Computed values

crystal  functional  remark  thermochemical threshold energy at 0 K [eV]
gas-phase ion-pair formation e⁻ + HfCl3(NEtMe) → HfCl2(NEtMe)⁺ (rearranged) + Cl⁻ + e⁻  r2SCAN-D4//ωB97X-D3(BJ)  not checked against measurements  8.17
the gas-phase ion-pair formation e⁻ + SiHEt2 → SiEt2⁺ + H⁻ + e⁻  r2SCAN-D4//ωB97X-D3(BJ)  not checked against measurements  9.58
gas-phase dissociative ionization e⁻ + SiMe2(OSiMe3) → SiMe2⁺ + OSiMe3 + 2 e⁻  r2SCAN-D4//ωB97X-D3(BJ)  not checked against measurements  12.15
the gas-phase ion-pair formation e⁻ + Rh(CO)(NO) → Rh(NO)⁻ + CO⁺ + e⁻  PBE0-D3(BJ)//ωB97X-D3(BJ)  not checked against measurements  15.09
gas-phase ion-pair dissociation e⁻ + IrHCl → IrCl⁺ + H⁻ + e⁻  ωB97M-V//ωB97X-D3(BJ)  not checked against measurements  11.09
gas-phase ion-pair formation e⁻ + VO(OiPr) → V(OiPr)⁺ + O⁻ + e⁻  PBE0-D3(BJ)//ωB97X-D3(BJ)  not checked against measurements  11.16
the gas-phase dissociative electron attachment e⁻ + MgCp2 → MgCp⁻ + Cp  ωB97M-V//ωB97X-D3(BJ)  not checked against measurements  2.48
the gas-phase dissociative electron attachment e⁻ + Te(SiMe3)Cl → Te(SiMe3)⁻ + Cl  PBE0-D3(BJ)//ωB97X-D3(BJ)  not checked against measurements  0.51
gas-phase ion-pair formation e⁻ + MoEtCl → MoEt⁺ (rearranged) + Cl⁻ + e⁻  PBE0-D3(BJ)//ωB97X-D3(BJ)  not checked against measurements  7.51
gas-phase dissociative ionization e⁻ + GaH2(NEt2) → GaH2 + NEt2⁺ (rearranged) + 2 e⁻  PBE0-D3(BJ)//ωB97X-D3(BJ)  not checked against measurements  8.40
the gas-phase dissociative ionization e⁻ + BeCl2 → BeCl⁺ + Cl + 2 e⁻  r2SCAN-D4//ωB97X-D3(BJ)  not checked against measurements  14.21
gas-phase ion-pair dissociation e⁻ + GeF(OH) → Ge(OH)⁺ + F⁻ + e⁻  r2SCAN-D4//ωB97X-D3(BJ)  not checked against measurements  9.35
the gas-phase ion-pair formation e⁻ + ZrCl(OMe) → Zr(OMe)⁺ + Cl⁻ + e⁻  ωB97M-V//ωB97X-D3(BJ)  not checked against measurements; a ground state's spin is unsure  7.51
gas-phase dissociative electron attachment e⁻ + MoCpF → MoCp + F⁻  ωB97M-V//ωB97X-D3(BJ)  not checked against measurements  3.17
GaI₃-loss channel giving GaI₃⁻ in gas-phase DEA to (GaI₃)2  ωB97M-V//ωB97X-D3(BJ)  not checked against measurements  -1.38
gas-phase dissociative ionization e⁻ + AlH2(OEt) → AlH(OEt) + H⁺ + 2 e⁻  PBE0-D3(BJ)//ωB97X-D3(BJ)  not checked against measurements  17.01
gas-phase DEA pathway from TiF(OH)₂ to the fragment anion OH⁻ and its neutral counterpart TiF(OH)  B2GP-PLYP-D3(BJ)//ωB97X-D3(BJ)  not checked against measurements  3.39
the gas-phase ion-pair formation e⁻ + VO(OiPr)2 → V(OiPr)2⁺ + O⁻ + e⁻  PBE0-D3(BJ)//ωB97X-D3(BJ)  not checked against measurements  11.24
gas-phase ion-pair dissociation e⁻ + TaFCl → TaF⁺ + Cl⁻ + e⁻  CCSD(T)//ωB97X-D3(BJ)  not checked against measurements; a ground state's spin is unsure  9.05
gas-phase dissociative ionization e⁻ + Te(vinyl)2 → Te(vinyl) + C2H3⁺ + 2 e⁻  ωB97M-V//ωB97X-D3(BJ)  not checked against measurements  11.02
the gas-phase dissociative ionization e⁻ + TaF4(SMe) → TaF3(SMe) + F⁺ + 2 e⁻  B2GP-PLYP-D3(BJ)//ωB97X-D3(BJ)  not checked against measurements  23.36
dissociative electron capture by gaseous TiI₃ to give TiI₂⁻ and atomic iodine  r2SCAN-D4//ωB97X-D3(BJ)  not checked against measurements; a ground state's spin is unsure  1.34
gas-phase ion-pair dissociation e⁻ + SiCl₃(OH) → SiCl₂(OH)⁺ + Cl⁻ + e⁻  B2GP-PLYP-D3(BJ)//ωB97X-D3(BJ)  not checked against measurements  8.69
gas-phase dissociative electron attachment e⁻ + InMe2(StBu) → InMe2⁻ + StBu  ωB97M-V//ωB97X-D3(BJ)  not checked against measurements  1.99